DFT results

## Al3As2Sb (I-4m2), -1.5% [001] uniaxial strain
HSE06@PBE results
calculated minimum direct band gap: 1.903 eV

## InGaAl2N4 (P3m1)
HSEsol results
calculated minimum direct band gap: 2.269 eV

## PbSrHf2O6 (P4/mmm), P = 12 GPa
HSE results
calculated minimum direct band gap: 4.804 eV

## LiBiO3 (lithium bismuthate) (R-3c)
HSE06@PBE results
calculated minimum direct band gap: 1.545 eV
experiment: LiBiO3 (Pccn): optical gap = 1.63 eV (diffuse reflectance)